Calculations on SiClCH3(a) → SiCH3(a) + Cl(a) on the (110) face of CsCl-prototype RuSi terminated by both Ru and Si with rev-vdW-DF2 yield a Si-Cl bond length in the transition state (breaking bond) of 2.63 Å, a modulus of the imaginary harmonic frequency of the transition structure on a rigid slab of 55 cm⁻¹, a Bader charge on the adsorbate in the transition state (net) of 0.10 e and a ΔZPE‡ (forward) of -0.02 eV. Calculations on scission of SiCl3F* into SiCl2F* and Cl* on the (100) face of the δ phase of Ni2Si terminated by Ni (axes b < a < c) with rev-vdW-DF2 yield a Si-Cl bond length in the transition state (breaking bond) of 2.12 Å, a modulus of the imaginary harmonic frequency of the transition structure on a rigid slab of 87 cm⁻¹, a Bader charge on the adsorbate in the transition state (net) of -0.18 e and a ΔZPE‡ (forward) of -0.02 eV.